Crystal, Symmetry, System, Functional, Remark, Calculated band gap [eV], expt.
Zr3O, P6322, -1.5% biaxial strain in the (11-20) plane, DFT-r2SCAN, -, 0.0, -
Pt3Pb3Se5Te, P3m1, -, DFT-r2SCAN, -, 0.0, -
C22H16N2, P21/c, at 1 GPa, DD-r2SCANH, -, 3.6, -
Cu2In2S3Te, C2, P = 2 GPa, DFT-PBEsol, doubtful: the gap is so narrow that the bands may be crossed or inverted, 0.1, -
AuMnZrS4, Imma, -, DFT-r2SCAN, -, 0.0, -
RaCd2P2, P-3m1, -, SCAN0, -, 2.0, -
LaPb2TaO6, I4/m, -, DFT-HSE06, -, 2.6, -
Fe4PtNi, P6/mmm, ε_biax = +1% in the (0001) plane, DFT (LDA), -, 0.0, -
HgTl2PbBr4, C2/m, ε_biax = -1% in the (100) plane, DD-PBE0, -, 2.6, -
Ti2Ta2Nb2C3, C2/m, ε_biax = -0.75% in the (001) plane, DFT-r2SCAN, -, 0.0, -
PF3 (phosphorus trifluoride), Ama2, P = 8 GPa, M06-HF, -, 13.8, -
Pb3MgS4, P4/mmm, +3% biaxial strain in the (001) plane, DFT-HSE06, -, 0.9, -
LaAlSe2, Cm, P = 6 GPa, DFT-PBEsol, doubtful: the gap is so narrow that the bands may be crossed or inverted, 0.0, -
Cs3Rb2CuSbAs, R3m, -, GW (G0W0@HSE06), -, 1.9, -
thoreaulite (Ta2SnO6), -, uniaxial strain ∥ [010]: +2%, DFT-HSE06, -, 3.2, -
Ga2Al5P7, R3m, -, DFT-HSE06, -, 2.2, -
NaFeAlH6, P312, ε_biax = +0.75% in the (0001) plane, DFT-HSE06, -, 3.5, -
Cd2Hg4Se3Te3, P3m1, -, DFT-HSE06, -, 0.0, -
Ba2GaSnAs, P21/m, -, DFT-HSE06, -, 0.3, -
Ba2BiBr, R-3m, at the lattice parameters of Ba2BiI, WC, -, 1.0, -
C4HN5, P21/c, +1.6% biaxial strain in the (010) plane, r2SCAN+D3(BJ), -, 4.3, -
SiSn, P3m1, -, DFT-r2SCAN, -, 0.5, -
Ca4SnGeTe6, C2/m, -, DFT (LDA), -, 1.1, -
VOCl (vanadium(III) oxychloride), -, two-dimensional crystal, DFT-PBEsol, -, 0.0, -
TaNbS4, P-3m1, ε_biax = -1% in the (0001) plane, HSE12s, -, 0.0, -
C10H12Sb2O4, P-1, -, DFT (LDA), -, 3.4, -
Zn2SiSe4, I-42d, -, vdW-DF-cx, -, 1.3, -
hexagonal ditungsten trinitride, -, -, HSE06+D3(BJ), -, 0.0, -
L11 PtCu, R-3m, -, DFT-HSE06, -, 0.0, -
Mg2LaTaO6, R-3, -, DD-r2SCANH, -, 6.8, -
CaLaAuCu, F-43m, -, optB86b-vdW, -, 0.0, -
NbC (niobium carbide), Immm, -, HISS, -, 0.0, "NbC (phase not stated): band gap = 0 eV (a metal, no gap)"